DFT results

When Ni impurity at the Σ5 (310)[001] symmetric tilt grain boundary in face-centered cubic Al (1 solute atom per 1.01 nm²) is calculated with r2SCAN (remark: not checked against measurements; may depend on the cell's size), the solute energy at the fracture surface, left in place after cleavage, relative to substitutional solution in bulk Al (negative = segregates) is -0.12 eV.